DFT results

amorphous SiO2 with 4.1 OH/nm², band of the Si-O stretch of OH bonded to Si (mixed with the motion of the slab's own bonds; bend of OH bonded to Si; the higher in wavenumber of 2 such; 3 modes per cell) at the reacting site after the step O-H* + O-MoCl4* → (O)2MoCl3* + HCl (earlier: MoCl5 binds at O-H and loses Cl as HCl), 1.5 nm² per periodic cell by GGA-PBEsol (remark: such values missed their lab check in r2SCAN+rVV10; one small patch, and a learned potential made the glass; the product may have lower forms) → harmonic vibrational frequency (intensity-weighted average) 965 cm-1